When Cu substituting for Ni (3-fold site) in Ti4NbNi3Ge4 [Pm] (1 in 6) is calculated with WC, the density of states within about 0.4 eV of the Fermi level is 0.690 states/eV per atom.
When IrCoNi4Al6 [I4mm] is calculated with r²SCAN, the density of states within about 0.4 eV of the Fermi level is 0.469 states/eV per atom.
We ran BEEF-vdW on TiTaMo2 [P4mm] and found that its density of states within about 0.4 eV of the Fermi level is 1.026 states/eV per atom.
When Pd replacing Mn in L12 MnPt3 (1 in 8) is calculated with r²SCAN, the density of states within about 0.4 eV of the Fermi level is 0.797 states/eV per atom, the spin polarisation near the Fermi level is 5.05 %, the net spin moment of the cell is 31.52 μB and the largest spin moment on one atom is 4.171 μB.
We ran HSE06 on Mg substituting for Sc in ScTiNi [P-62m] (1 in 9) and found that its density of states within about 0.4 eV of the Fermi level is 0.520 states/eV per atom.
We ran PBEsol on Cu on a lattice site in alpha-Cr (1 in 32) and found that its density of states within about 0.4 eV of the Fermi level is 0.779 states/eV per atom.
We ran vdW-DF-cx on Cu replacing Rh in NbRhCo2 [P4/mmm] (1 in 8) (remark: doubtful: the cells may differ in a second way, such as a distortion that only some of them made, so their differences needn't come from the stated change) and found that its density of states within about 0.4 eV of the Fermi level is 0.949 states/eV per atom.
We ran HISS on a neutral Al-on-Sm antisite in SmZn2Al2 [I4/mmm] (25-atom cell) (remark: not the ground state) and found that its density of states within about 0.4 eV of the Fermi level is 0.319 states/eV per atom, its spin polarisation near the Fermi level is 6.80 %, its net spin moment of the cell is 24.08 μB and its largest spin moment on one atom is 5.851 μB.
When Mg replacing Ti in Ti2CrPt2CuAl2 [P-4m2] (1 in 8) is calculated with PBEsol, the density of states within about 0.4 eV of the Fermi level is 0.576 states/eV per atom.
We ran vdW-DF-cx on La3CuAl3Si2 [P-62m] and found that its density of states within about 0.4 eV of the Fermi level is 0.476 states/eV per atom.
When Sn replacing vanadium in CV2 [P-3m1] (8.33% Sn) is calculated with vdW-DF3-opt2 (remark: doubtful: the average over energy may be far from the value at the Fermi level itself, and can even change the other way), the density of states within about 0.4 eV of the Fermi level is 0.616 states/eV per atom.
When In replacing Ge in Hf3Ge2 [P4/mbm] (1 in 12) is calculated with r²SCAN, the density of states within about 0.4 eV of the Fermi level is 0.626 states/eV per atom.
We ran PBEsol on a neutral Pd antisite on the Ag site (site 3 of 3) in Pd3Ag5 [Cmmm] (32-atom cell) and found that its density of states within about 0.4 eV of the Fermi level is 0.496 states/eV per atom.
When a neutral vacancy on the Mg sublattice in MgRuO4 [Pnc2] (24-atom cell) is calculated with LDA, the density of states within about 0.4 eV of the Fermi level is 0.459 states/eV per atom.
When a neutral Ti-on-Hf antisite (site 3 of 3) in Hf3Ti2W3C4 [P3m1] (48-atom cell) is calculated with HSE06 (remark: doubtful: the cells may differ in a second way, such as a distortion that only some of them made, so their differences needn't come from the stated change), the density of states within about 0.4 eV of the Fermi level is 0.476 states/eV per atom.
When a neutral vacancy on the Zn sublattice (3-fold site) in MgScZn3 [P21/m] (40-atom cell) is calculated with HSE06, the density of states within about 0.4 eV of the Fermi level is 0.407 states/eV per atom.
We ran r²SCAN on Ti2TaNbC2 [P3m1] and found that its density of states within about 0.4 eV of the Fermi level is 0.665 states/eV per atom.
We ran r²SCAN+SOC on Nb replacing Ti (next to 6 Ge, 4 Si, 2 Ti and 2 W) in Ti3WGe4Si4 [P2] (1 in 6) and found that its density of states within about 0.4 eV of the Fermi level is 0.377 states/eV per atom.
When Au replacing Cu (site 1 of 8) in RuCu8Al3 [P3m1] (3.12% Au) is calculated with PBEsol, the density of states within about 0.4 eV of the Fermi level is 0.383 states/eV per atom.
We ran PBEsol on a neutral vacancy on the Ni sublattice in TaNbCo5Ni [P4/mmm] (32-atom cell) and found that its density of states within about 0.4 eV of the Fermi level is 1.010 states/eV per atom.
We ran PBEsol on a neutral vacancy on the Zr sublattice (16-fold site) in Zr4ZnO2 [P21/m] (28-atom cell) and found that its density of states within about 0.4 eV of the Fermi level is 0.471 states/eV per atom.
When Li replacing Ga in MgPd2Ga [P4/mmm] (1 in 8) is calculated with PBEsol, the density of states within about 0.4 eV of the Fermi level is 0.360 states/eV per atom.
We ran OFR2 on ScCu2Al3 [P6/mmm] and found that its density of states within about 0.4 eV of the Fermi level is 0.310 states/eV per atom.
When Zn replacing Co (site 1 of 6) in Co6Ni7Cu [P3m1] (4.17% Zn) is calculated with r²SCAN+rVV10, the density of states within about 0.4 eV of the Fermi level is 0.882 states/eV per atom, the spin polarisation near the Fermi level is -67.96 %, the net spin moment of the cell is 60.54 μB and the largest spin moment on one atom is 1.984 μB.
When Cu replacing Co in CoAlSi [P21/m] (1 in 12) is calculated with r²SCAN, the density of states within about 0.4 eV of the Fermi level is 0.427 states/eV per atom.
We ran PBEsol+SOC on ScURe4 [P63mc] (remark: doubtful) and found that its density of states within about 0.4 eV of the Fermi level is 1.491 states/eV per atom, its largest spin moment on one atom is 0.388 μB and its largest orbital moment on one atom, in size is 0.583 μB.
We ran AM05 on a neutral vacancy on the Pd sublattice in CsPdTe [C2/m] (36-atom cell) and found that its density of states within about 0.4 eV of the Fermi level is 0.514 states/eV per atom.
We ran HISS on vanadium replacing Ti in r-TiAl2 (1 in 8) and found that its density of states within about 0.4 eV of the Fermi level is 0.340 states/eV per atom.
When a neutral Ga-on-Al antisite (10-fold site) in Ca2Ga2Al5 [P4/mmm] (36-atom cell) is calculated with SOGGA, the density of states within about 0.4 eV of the Fermi level is 0.328 states/eV per atom.
When Cd substituting for Cu in RbCuTe3 [C2/c] (1 in 6) is calculated with HSE06, the density of states within about 0.4 eV of the Fermi level is 0.261 states/eV per atom.
We ran r²SCAN on a neutral vacancy on the Ag sublattice in Ca2NiAgC [P4/mmm] (30-atom cell) and found that its density of states within about 0.4 eV of the Fermi level is 0.378 states/eV per atom.
We ran HSE06 on Zn replacing Cu (10-fold site) in Ir2Cu3Al5 [C2/m] (1 in 12) and found that its density of states within about 0.4 eV of the Fermi level is 0.269 states/eV per atom.